Zr2TaMn3 (P4/mmm)
functional: PBEsol+SOC
calculated electronic band gap: 0.00 eV

HfAlNbN3 (P3m1)
functional: PET-OMat-S (machine-learned potential)
mean atomic volume: 10.5 Å^3/atom

MnS (P42/mnm), at 5 GPa
functional: PBEsol
volume change: -8.835 %

NiAg (#123)
functional: PBEsol+DMFT
calculated electronic band gap: 0.00 eV

RuAgCu2 (P2/m)
functional: OFR2
density of electronic states g(E) within roughly 0.2 eV on either side of the Fermi level: 0.445 states/eV per atom
⟨v$_F$⟩: 4.961 10⁵ m/s

C4H12Br4FeN (F-43m)
functional: rVV10
B$_0$: 10 GPa

Cd4SSe3 (Pmm2)
functional: evGW0@r²SCAN
calculated lowest direct band-gap energy E$_{dir}$: 1.637 eV

In$_3$ZnCo$_4$ (#123)
functional: HSE06
heat of formation: 0.37 eV atom⁻¹